Calculated properties

We ran HSE06 on Mo1 V1(001) surface (space group P4/nmm) (12.2 Å thin film) and found that its theoretical VBM–CBM gap is 0.0 eV.
When an isolated sheet of Ge1 In1 S3 is calculated with r²SCAN, the VBM depth below vacuum is 6.6 eV.
When substitutional Sb on the As site (Sb_As) in As1 Cu3 Te4 (space group Pmn2_1) (1 out of 4) is calculated with r²SCAN, the mean density of states in a window of roughly ±0.4 eV centred on EF is 0.397 states/eV per atom.
We ran HSE06 on a neutral Al-on-Zr antisite (Al_Zr) (site 1 of 3) in Al2 C2 Cr1 Zr3 (space group P3m1) (pure-element reservoirs, 32-atom supercell) (remark: doubtful: it includes the strain energy of another functional's geometry) and found that its defect formation enthalpy ΔHf is 2.1 eV.
We ran vdW-DF3-opt2 on Bi1 Ca2 O1 Sb1 Sr2(100) surface (space group I4mm) (11.9 Å thin film) and found that its workfunction is 3.4 eV.
When Cs2 H6 Mn1 Na1(11-20) surface (space group P-3m1) (6.2 Å thin film) is calculated with MS0, the magnetic moment is 0.2 μ_B/atom.
We ran r²SCAN on the (11-20) surface of LaAgPb (space group P63mc) (4.9 Å film) and found that its mean nearest-neighbour (NN) spacing is 2.981 Å, its geometric slab thickness excluding atomic radii is 2.755 Å and its minimum nearest-neighbour distance is 2.962 Å.
When a neutral Ti vacancy in TiTaIr2 (space group P4/mmm) (32-atom cell) is calculated with r²SCAN, the average outward movement of the atoms coordinating the defect site is -0.039 Å and the greatest distance moved by any host atom is 0.192 Å.
When Cd2 Mg1 S4 Zn1(11-20) surface (space group R3m) (8.0 Å thin film) is calculated with r2SCAN+SOC (remark: doubtful: it includes the strain energy of another functional's geometry), the surface energy is 0.5 J/m².
When substitutional Au on the Pt site (Au_Pt) in Pt3 V1 (space group P6_3/mmc) (1 out of 18) is calculated with PBEsol+DMFT, the largest persistent d-electron local moment in the paramagnet is 0.744 μB and the largest unscreened (instantaneous) d-shell local moment is 2.005 μB.
When a neutral Te monovacancy (V_Te) (next to 2 Ca, 3 Sn and 1 Sr) in Ca1 Sn2 Sr1 Te4 (space group P2/m) (pure-element reservoirs, 32-atom supercell) is calculated with r²SCAN, the defect formation enthalpy ΔHf is 3.0 eV.
When substitutional C on the N site (C_N) (next to 3 Al and 1 Ga) in Al3 Ga1 N2 P2 (space group Cm) (1 out of 8) is calculated with r²SCAN, the theoretical energy of the lowest unoccupied state relative to the highest occupied state is 0.000 eV.
When Si1 Sn1(001) surface (space group Pnnm) (hydrogen-terminated film, 10.6 Å thick) is calculated with HSEsol, the theoretical Eg^dir is 1.713 eV.
We ran r2SCAN+SOC on substitutional Sn on the Mg site (Sn_Mg) (site 3 of 3) in Ag6 Al1 Mg5 (space group C2/m) (1 out of 10) (remark: doubtful: it includes the strain energy of another functional's geometry) and found that its substitution energy E_sub is 0.6 eV.
We ran LDA on As1 Ba2 Bi1 Zn1 (space group P2_1/m) (remark: doubtful: it includes the strain energy of another functional's geometry) and found that its formation enthalpy is -0.8 eV per atom.
We ran PBEsol on a neutral Se monovacancy (V_Se) in La1 S1 Se1 Y1 (space group R3m) (pure-element reservoirs, 28-atom supercell) and found that its defect formation enthalpy ΔHf is 4.3 eV.
When neutral He in an interstitial position (He_i) in Ge1 Ni1 Pd1 (space group P4/nmm) (24-atom supercell) is calculated with TM, the mean density of states in a window of roughly ±0.4 eV centred on EF is 0.243 states/eV per atom.
We ran r²SCAN on Bi1 Nb1 Zr3(100) surface (space group C2/m) (10.9 Å thin film) and found that its mean nearest-neighbour (NN) spacing is 2.935 Å, its geometric slab thickness excluding atomic radii is 10.25 Å and its minimum nearest-neighbour distance is 2.756 Å.
We ran r2SCAN+rVV10 on substitutional Cu on the Ge site (Cu_Ge) (site 2 of 2) in Ge2 S3 Sb4 Te5 (space group Cm) (1 out of 6) and found that its substitution energy E_sub is 0.5 eV.
When Co1 P1 Se1(001) surface (space group Pbca) (11.1 Å thin film) is calculated with HSE06, the theoretical Eg^dir is 1.439 eV.
When As substituting for Ge in BaPd3Ge (space group Imma) (1 in 6) is calculated with rev-vdW-DF2 (remark: doubtful: it includes the strain energy of another functional's geometry), the substitution energy E_sub is -0.1 eV.
We ran HSE06 on As1 Be2 Ge1 P3 Si1 (space group P1) and found that its theoretical VBM–CBM gap is 1.5 eV.
We ran r²SCAN on substitutional Te on the Cl site (Te_Cl) in Bi1 Cd1 Cl1 S2 (space group C2/m) (1 out of 6) and found that its net spin magnetic moment per cell is 1 μB and its largest local magnetic moment (spin contribution) is 0.561 μB.
We ran r2SCAN+rVV10 on a neutral vanadium monovacancy (v_V) in Mn2 O7 V2 (space group P-1) (pure-element reservoirs, 66-atom supercell) (remark: doubtful: it includes the strain energy of another functional's geometry) and found that its defect formation enthalpy ΔHf is 8.6 eV.
When Ca2 I6 Mn1 (space group R-3) is calculated with LDA, the largest local magnetic moment (spin contribution) is 4.293 μB.
We ran r²SCAN on As substituting for Cr in TiCr2 (space group Fd-3m) (1 in 16) and found that its substitution energy E_sub is -1.5 eV.
When an isolated sheet of Bi3 Te4 (space group R-3m) (2-layer-thick film) is calculated with rev-vdW-DF2, the energy of cleavage is 0.4 J/m².
When Au2 Pd1 Zn3 Zr3(10-10) surface (space group P-62m) (19.3 Å thin film) is calculated with vdW-DF3-opt1, the mean density of states in a window of roughly ±0.2 eV centred on EF is 0.795 states/eV per atom.
We ran MS1 on La8 S3 Sb5 (space group R-3m) and found that its mean density of states in a window of roughly ±0.4 eV centred on EF is 0.369 states/eV per atom.
When substitutional Mn on the Zn site (Mn_Zn) in stannite Cu2ZnGeSe4 (space group I-42m) (1 out of 4) is calculated with MS0, the net spin magnetic moment per cell is 4.975 μB and the largest local magnetic moment (spin contribution) is 4.362 μB.
We ran r²SCAN on Co1 Mn2 Ni1(100) surface (space group I-4m2) (7.0 Å thin film) (remark: doubtful) and found that its workfunction is 4.0 eV.
When Ag3 Au1 (space group C2/m) is calculated with PET-OMat-S (machine-learned potential), the cell volume per atom is 18 Å3/atom.